Simulation summary

We ran r2SCAN with HSE06 band edges on H_i in rhombohedral tetraboron carbide and found that its (+/0) charge transition level above the VBM is 2.36 eV and its (+/0) charge transition level below the CBM is 0.17 eV.

We ran r2SCAN on β-tin difluoride (101) (terminated by Sn over F) and found that its Δz of surface Sn (positive away from the slab center) is -0.20 Å.

We ran r2SCAN+rVV10 on AgVP2Se6 (001) [P1, #1] (terminated by Se over 2 Se and, on the other side, terminated by 3 Se over P) and found that its mean surface excess energy per unit area is 0.15 J m⁻², its cleavage energy per unit area is 18.2 meV/Å² and its average isotropic surface stress (positive = tensile) is 0.0 N/m.

When C_O in zincblende zinc monoxide (in the growth that favours it most) is calculated with r2SCAN with HSE06 band edges, the E_form at the VBM (q = +1) is 2.90 eV, the E_form at the VBM (q = 0) is 4.19 eV, the E_form at the VBM (q = -1) is 6.47 eV and the E_form at the VBM (q = -2) is 9.79 eV.